Computed values

With r²SCAN+rVV10, we obtain for GaAsO4 in No. 13 a shear modulus of 26 GPa and a Young's modulus (Y) of 62 GPa. With r²SCAN+rVV10, we obtain for CaP2O6N2H6 in No. 147 a shear modulus of 31 GPa and a Young's modulus (Y) of 78 GPa. Calculations on CsVO2(SO4) in No. 57 with r2SCAN yield a shear modulus of 12 GPa and a Young's modulus (Y) of 31 GPa. Calculations on CaLuCuS3 in No. 62 with r2SCAN yield a shear modulus of 36 GPa and a Young's modulus (Y) of 92 GPa. With r2SCAN, we obtain for Zn3Be4O7 in No. 36 a shear modulus of 90 GPa and a Young's modulus (Y) of 234 GPa. With r²SCAN+rVV10, we obtain for CdAl in P63/mmc a shear modulus of 26 GPa and a Young's modulus (Y) of 69 GPa. Calculations on LiCr4Mo(CO)20(C2HNF2)3(CN)F2 in No. 1 with r²SCAN+rVV10 yield a shear modulus of 6 GPa and a Young's modulus (Y) of 15 GPa. With r²SCAN+rVV10, we obtain for In4Ga8O15(AsO4)2 in No. 150 a shear modulus of 62 GPa and a Young's modulus (Y) of 162 GPa. Calculations on Au5Al6O12 in No. 10 with r2SCAN yield a shear modulus of 75 GPa and a Young's modulus (Y) of 197 GPa. Calculations on ScTiNiSi2 in C2/m with r2SCAN yield a shear modulus of 83 GPa and a Young's modulus (Y) of 210 GPa. With r²SCAN+rVV10, we obtain for Ba32Ga12O in P1 a shear modulus of 9 GPa and a Young's modulus (Y) of 21 GPa. With r²SCAN+rVV10, we obtain for K2TiS3 in No. 15 a shear modulus of 13 GPa and a Young's modulus (Y) of 33 GPa.